Calculated properties

According to DFT-LDA, the (0001) surface of β-Ge3N4 (P63/m) (6.2 Å film) has an ionization potential of 6.32 eV.

At the DFT (PBEsol) level, the (11-20) surface plane of R8 tin (No. 148) (12.7 Å slab, dangling bonds saturated with H) shows an ionization potential of 4.33 eV.

According to DFT (PBE), the (11-20) surface plane of trigonal AgGaO2 (silver gallium oxide) (No. 156) (7.8 Å slab) has an ionization potential of 6.07 eV.

At the revPBE level, the (11-20) surface of In2GaAlSb4 (R3m) (9.1 Å film) shows an ionization potential of 4.46 eV.

According to r2SCAN meta-GGA, the (100) surface plane of orthorhombic B3NP2 (No. 44) (7.5 Å slab) has an ionization potential of 5.82 eV.

At the HSE06@PBE level, the (001) surface of RuSe2 (Pa-3) (8.9 Å film) shows an ionization potential of 5.51 eV.

At the PBE+D3 level, a sheet of γ-In2S3 (P-3m1) (1 layer) shows an ionization potential of 6.92 eV.

According to DFT (PBEsol), the (100) surface of PbSnOF2 (Pmmn) (11.9 Å film) has an ionization potential of 5.88 eV.

At the HSE06@PBE level, the (100) surface plane of orthorhombic Ga2AlAs2Sb (No. 31) (6.2 Å slab) shows an ionization potential of 5.29 eV.

At the WC level, the (11-20) surface plane of trigonal CdHgSeTe (No. 156) (9.1 Å slab) shows an ionization potential of 5.38 eV.

According to r2SCAN meta-GGA, the (010) surface plane of orthorhombic In2GaAsSb2 (No. 44) (20.2 Å slab) has an ionization potential of 4.64 eV.

At the r2SCAN meta-GGA level, the (11-20) surface of BaMgC2O6 (R-3m) (7.6 Å film) shows an ionization potential of 6.73 eV.

According to HSE06@PBE, the (001) surface plane of GdFeO3-type barium zirconium sulfide (3.5 Å slab) has an ionization potential of 5.31 eV.

According to r2SCAN+D3(BJ), the (110) surface of LiZnP (F-43m) (18.3 Å film) has an ionization potential of 4.18 eV.

At the DFT-LDA level, a 2D sheet of rhombohedral WSSe (No. 160) (layer number N = 1) (remark: doubtful) shows an ionization potential of 6.02 eV.

According to r2SCAN+rVV10, a 2D sheet of 1T-hafnium disulfide (No. 164) (2L) has an ionization potential of 6.70 eV.